Calculated properties

tetragonal Sr2CoMoO6 (space group I4/m, tetragonal) / r²SCAN (remark: not the ground state) / max. atomic spin moment m_s 2.646 μB
tetragonal CrAu12In3 (space group P4/mmm, tetragonal) / HSE06 / max. atomic spin moment m_s 4.121 μB
tetragonal zircon BVO, Re substitutional on vanadium (Re_V), 1 of 6 replaced / DD-PBE0 (remark: doubtful: differences from other cells or methods may come from unequal k-meshes, smearings or other settings) / max. atomic spin moment m_s 0.857 μB
monoclinic OsHCl6 (space group C2/m, monoclinic) / r2SCAN+rVV10 / max. atomic spin moment m_s 1.643 μB
tetragonal neodymium oxybromide (NdOBr) (space group P4/nmm, tetragonal) / PBEsol+SOC / max. atomic spin moment m_s 2.819 μB / largest orbital moment magnitude on any atom 2.257 μB
orthorhombic K2CuVS4 (space group Fddd, orthorhombic), (100) face, 4.0 Å slab / HSEsol / max. atomic spin moment m_s 2.339 μB
tetragonal LiFeCl4 (space group I-4, tetragonal) / TASK / max. atomic spin moment m_s 4.055 μB
trigonal BaIrSbO6 (space group P312, trigonal) / r²SCAN / max. atomic spin moment m_s 0.979 μB
La2CoMnO6 (space group R-3), (11-20) surface, 8.2 Å film / HSE06 / max. atomic spin moment m_s 2.844 μB
trigonal FePd2O6 (space group P-31m, trigonal) / LDA+U / max. atomic spin moment m_s 1.999 μB
fergusonite lanthanum niobate (space group C2/c, monoclinic), vanadium substitutional on La, 1 of 4 replaced / HSE06 (remark: doubtful: differences from other cells or methods may come from unequal k-meshes, smearings or other settings) / max. atomic spin moment m_s 1.688 μB
cubic LiHfPtAl (space group F-43m, cubic), Cd substitutional on Al (Cd_Al), 1 of 8 replaced / r²SCAN / max. atomic spin moment m_s 0.097 μB
triclinic MoWP2O8F2 (space group P-1, triclinic) / HSE06 / max. atomic spin moment m_s 2.343 μB
rhombohedral Cr3PdN (space group R-3m, rhombohedral), Ni substitutional on Pd (Ni_Pd), 1 of 7 replaced / PBEsol (remark: doubtful) / max. atomic spin moment m_s 0.486 μB
monoclinic Mn2Ti3O8 (space group C2/m, monoclinic) / HSE06 (remark: not the ground state) / max. atomic spin moment m_s 4.576 μB
Cu2InO4 (space group I41/a) / AM05 (remark: doubtful: the smearing may have much effect on the result) / max. atomic spin moment m_s 0.000 μB
rhombohedral potassium hexafluoroosmate(V) (KOsF6) (space group R-3, rhombohedral), (11-20) face, 11.3 Å slab / optB86b-vdW / max. atomic spin moment m_s 2.179 μB
rhombohedral Mn2InTaO6 (space group R3, rhombohedral) / AK13 / max. atomic spin moment m_s 4.595 μB
triclinic CsVS3 (space group P-1, triclinic) / HSE06 / max. atomic spin moment m_s 1.139 μB
trigonal Mn2GeI6 (space group P-31m, trigonal) / DD-RSH-CAM (remark: not the ground state) / max. atomic spin moment m_s 4.663 μB
monoclinic Ba2NiB2O6 (space group C2/m, monoclinic), (100) face, 12.3 Å slab / HSE06 / max. atomic spin moment m_s 1.776 μB
tetragonal BaMgLaRuO6 (space group I-4, tetragonal) / PBEsol (remark: not the ground state) / max. atomic spin moment m_s 1.599 μB
rhombohedral LiLa2FeO6 (space group R-3, rhombohedral), Cd substitutional on Fe (Cd_Fe), 1 of 4 replaced / PBEsol+SOC (remark: not the ground state) / max. atomic spin moment m_s 2.281 μB / largest orbital moment magnitude on any atom 0.014 μB
TiTaMnIr, thin film exposing the (110) face, thickness ≈ 9 Å, Co substituted for the outermost Ir / PBEsol (remark: doubtful) / max. atomic spin moment m_s 0.392 μB
rhombohedral potassium niobium oxide, Ta substitutional on K (Ta_K), 1 of 7 replaced / MS-PBEl (remark: doubtful: differences from other cells or methods may come from unequal k-meshes, smearings or other settings) / max. atomic spin moment m_s 0.605 μB
Cu2MnSiSe4 (space group I-42m) / r2SCAN+rVV10 / max. atomic spin moment m_s 4.404 μB
trigonal SrNi2F6 (space group P-31m, trigonal) / r²SCAN / max. atomic spin moment m_s 1.757 μB
β-germanium(IV) nitride (space group P6_3/m, hexagonal), Re substitutional on Ge (Re_Ge), 1 of 18 replaced / PBEsol (remark: doubtful: two programs disagree under PBEsol) / max. atomic spin moment m_s 0.405 μB
Ta2VO6 (space group C2/m) / LMBJ / max. atomic spin moment m_s 2.700 μB
Ba2IrZnO6 (space group Fm-3m) / r²SCAN (remark: not the ground state) / max. atomic spin moment m_s 1.313 μB
rhombohedral Al7P3AsSb3 (space group R3m, rhombohedral), S substitutional on P (S_P) (site 2 of 3), 1 of 9 replaced / r2SCAN50 / max. atomic spin moment m_s 0.061 μB
clinopyroxene NaInGe2O6, N substitutional on O (N_O) (2-fold site), 1 of 24 replaced / HSE06 (remark: doubtful: two programs disagree under PBEsol) / max. atomic spin moment m_s 0.681 μB